When SrSnS3 [Cmcm] is calculated with AM05 (remark: doubtful: it includes the strain energy of another functional's geometry), the E_form is -1.01 eV atom⁻¹.
We ran rSCAN on CdGeTeO6 [P-31m, #162] (remark: doubtful: it includes the strain energy of another functional's geometry) and found that its E_form is -1.27 eV atom⁻¹.
When Gd3Ni3AlGa2 [Amm2, #38] is calculated with PET-OMat-S (machine-learned potential), the E_form is -0.61 eV atom⁻¹.
When KGeO2H [Cmcm, #63] is calculated with r2SCAN, the E_form is -1.05 eV atom⁻¹.
When CuNiPt6 [I4/mmm] is calculated with r2SCAN, the E_form is -0.06 eV atom⁻¹.
When C2H8Cl2N4S2Zn [P-1] is calculated with optB88-vdW (remark: doubtful: it includes the strain energy of another functional's geometry), the E_form is -0.44 eV atom⁻¹.
When Sb2Ga2S5Se [C2] is calculated with PET-OMat-S+D3(BJ) (machine-learned potential), the E_form is -0.44 eV atom⁻¹.
When Ta4C3P [R-3m, #166] is calculated with optPBE-vdW, the E_form is -0.63 eV atom⁻¹.
When Mn2C [P63/mmc] is calculated with vdW-DF-C09, the E_form is -0.18 eV atom⁻¹.
We ran PBEsol on SrAl2HfO6 [R32, #155] and found that its E_form is -3.06 eV atom⁻¹.
We ran revTPSS on TiWAl6 [C2/m, #12] (remark: doubtful: it includes the strain energy of another functional's geometry) and found that its E_form is -0.30 eV atom⁻¹.
We ran PBEsol+D3(BJ) on Ca2Al2Se3Te2 [P-3m1, #164] (remark: doubtful: it includes the strain energy of another functional's geometry) and found that its E_form is -1.14 eV atom⁻¹.
We ran PET-OMat-S (machine-learned potential) on La2PdPtGa4Al8 [I4/mmm] and found that its E_form is -0.63 eV atom⁻¹.
We ran PBEsol on Sr2PdLiAs2 [Pmma, #51] and found that its E_form is -0.95 eV atom⁻¹.
We ran PBEsol on Cd4Zn3S2Se5 [R3m, #160] and found that its E_form is -0.44 eV atom⁻¹.
When Mn2FeSi [F-43m, #216] is calculated with WC (remark: doubtful), the E_form is -0.40 eV atom⁻¹.
We ran HSE06 on PtZn3 [I4/mmm, #139] and found that its E_form is -0.50 eV atom⁻¹.
When K4Sn4As2SbP [Cm, #8] is calculated with r2SCAN, the E_form is -0.46 eV atom⁻¹.
When Ti4AlC2Se [P-6m2, #187] is calculated with AM05 (remark: doubtful: it includes the strain energy of another functional's geometry), the E_form is -0.94 eV atom⁻¹.
When Sn5S6 [R-3m, #166] is calculated with vdW-DF-cx, the E_form is -0.67 eV atom⁻¹.
We ran MACE-MPA-0 (machine-learned potential) on Ti2Ni7 [C2/m, #12] and found that its E_form is -0.33 eV atom⁻¹.
We ran r2SCAN on Ca4AuO5 [I4/m, #87] and found that its E_form is -2.53 eV atom⁻¹.
We ran RPA@r2SCAN on HfSHCl [R3m, #160] and found that its E_form is -1.46 eV atom⁻¹.
When NbMo2Ni [R-3m] is calculated with RPA@r2SCAN, the E_form is 0.32 eV atom⁻¹.
When Lu6TaO12 [R-3, #148] is calculated with PBEsol, the E_form is -3.44 eV atom⁻¹.
When CsLuO2 [R-3m, #166] is calculated with PBEsol, the E_form is -2.69 eV atom⁻¹.
We ran rev-vdW-DF2 on C3Se8 [P-1, #2] and found that its E_form is 0.41 eV atom⁻¹.
We ran PBEsol+D3 on Sr2Au2PAs [P-6m2, #187] and found that its E_form is -0.96 eV atom⁻¹.
When Mn3Hg3S4Te2 [P3m1] is calculated with r2SCAN, the E_form is -0.52 eV atom⁻¹.
When Nb2SnMoSe8 [Pmm2] is calculated with r2SCAN+D3(BJ), the E_form is -0.62 eV atom⁻¹.
When Ti3MoPd2 [P-3m1] is calculated with r2SCAN (remark: doubtful: it includes the strain energy of another functional's geometry), the E_form is -0.43 eV atom⁻¹.
We ran r2SCAN on TaZnAl2 [I-4m2, #119] and found that its E_form is -0.22 eV atom⁻¹.